{"compound": "α-cristobalite SiO2(101) with 4.9 single silanols per nm²", "system": "band of the Si-O stretch of O bonded to Hf and Si (mixed with the Hf-O stretch of O bonded to Hf and Si; one mode per cell) at the reacting site after the step O-H* + Hf(OiPr)4 → O-Hf(OiPr)3* + iPrOH, 1.6 nm² cell", "method": "r2SCAN+rVV10", "remark": "the product may have lower forms", "average interatomic distance in the bonds that stretch [angstrom]": 1.599, "longitudinal Cartesian force constant between the bonded atoms [eV/Å²]": 27.9, "contribution of the assigned motion to the band [%]": 48}
{"compound": "NH2/NH-terminated β-Si3N4(0001) (6.0 NH2 nm⁻², 6.0 NH nm⁻²)", "system": "band of the symmetric N-H stretch of NH2 bonded to Hf (3 modes per cell) at the reacting site before the step N-H* + N-Hf(NH2)3* → (N)2Hf(NH2)2* + NH3 (earlier: HfCl4 binds at N-H and loses Cl as HCl, then NH3 replaces the grafted group's Cl with NH2, releasing HCl (three times)), 1.5 nm² cell", "method": "rev-vdW-DF2", "average interatomic distance in the bonds that stretch [angstrom]": 1.023}